Formula; Symmetry; Case; Functional; Remark; Result
ordered MgSn0.5Si0.5O3; R3; Al atom occupying a Si lattice site, 1 out of 7; r2SCAN meta-GGA; -; "total spin magnetic moment of the cell 1 μB; largest atomic spin magnetic moment 0.051 μB"
MoS2; -; P substituting for S in a sheet, 1 in 24; DFT (PBEsol); doubtful; total spin magnetic moment of the cell 1 μB
ilmenite magnesium metastannate; -; Al atom occupying a Sn lattice site, 12.5% Al substitution; DFT (PBEsol); -; "total spin magnetic moment of the cell 1 μB; largest atomic spin magnetic moment 0.126 μB"
ordered Sr0.5Ca0.5TiO3; I-42m; neutral O-site vacancy (site 2 of 2), supercell of 40 atoms; r2SCAN meta-GGA; doubtful: the moment doesn't fit the electron count, so bands are partly filled on this k-mesh; "total spin magnetic moment of the cell 1.778 μB; largest atomic spin magnetic moment 0.115 μB"
ordered Na0.5Li0.5NbO3; R3; Zn atom occupying a Li lattice site, 1 out of 4; RPBE; doubtful; "total spin magnetic moment of the cell 0.004 μB; largest atomic spin magnetic moment 0.001 μB"
zinc-blende boron arsenide; -; neutral As self-interstitial, supercell of 32 atoms; r2SCAN+D3(BJ); -; "total spin magnetic moment of the cell 1 μB; largest atomic spin magnetic moment 0.129 μB"
ordered Hf0.5Ti0.5O2; Pmn21; Cl atom occupying an O lattice site (site 1 of 4), 1 out of 16; DFT (PBEsol); -; "total spin magnetic moment of the cell 0.999 μB; largest atomic spin magnetic moment 0.289 μB"
Sn4Ge3Si5; Cm; neutral Si-site vacancy (site 1 of 5), supercell of 36 atoms; DFT-LDA; doubtful; total spin magnetic moment of the cell 0.000 μB